DFT results

With PBE0-D3(BJ)//ωB97X-D3(BJ), we obtain for the gas-phase dissociation AlH(NHMe) → Al(NHMe) + H (remark: not checked against measurements) a bond dissociation energy D_0 of 1.83 eV.
With r2SCAN+rVV10, we obtain for NO on the bare tungsten (110) surface (molecularly adsorbed at 0.88 per nm²) (remark: at best metastable, as a reacted form is lower in r2SCAN+rVV10) a surface deformation energy of 0.28 eV, an E$_{def}$(adsorbate) of 2.37 eV, an interaction energy of the deformed adsorbate and surface of -6.57 eV, a nonlocal vdW term of the adsorption energy of -0.20 eV, a change in zero-point energy upon adsorption of 0.05 eV and a highest harmonic wavenumber of the adsorbate of 821 cm⁻¹.
Calculations on V_Os-V_Al divacancy in Os$_2$Al$_3$ in I4/mmm, #139 with r2SCAN (remark: not checked against measurements; a lower path may exist; uses lower magnetic states in which it wasn't relaxed) yield a migration volume along c of 5.4 Å3 and a magnitude of the imaginary frequency at the saddle point along c of 2.9 THz.
With rev-vdW-DF2, we obtain for Ni substituting for one Si atom at a depth of 6.1 Å in Si-terminated CoSi$_2$(111) a Ni height above the topmost atoms of the clean surface of -6.11 angstrom, an off-site relaxation distance of nickel of 0.02 angstrom, a shortest Ni–Co distance of 2.32 angstrom, a shortest Ni–Si distance of 2.66 angstrom, a partial charge on Ni from Bader analysis of -0.02 e and a maximum atomic displacement d$_{max}$ in the host of 0.05 angstrom.